compound & space group & system & functional & remark & isotropic ²⁹Si hyperfine coupling a [MHz] & axial ²⁹Si hyperfine coupling b (A∥ = a + 2b) [MHz] \\
\hline
diamond cubic Si & - & V$_{\mathrm{Si}}$–F$_{\mathrm{i}}$ complex, charge -1, spin 1, about C3v symmetry, nucleus: Si with 4 Si at 2.36 to 2.37 Å, 3.91 Å from the atom with the most spin, mean of 6 alike & PBEsol on HSE06 geometries & the isotropic part lacks core polarization & -9.05 & -1.26 \\
4H-SiC & P63mc & interstitial O next to interstitial O, 4H polytype, charge -1, spin 1/2, about C1 symmetry, nucleus: Si with 4 C at 1.86 to 1.90 Å, 1.86 Å from the atom with the most spin & HSE06 hybrid DFT & this charge is never the stable one; the isotropic part lacks core polarization & 14.2 & -2.06 \\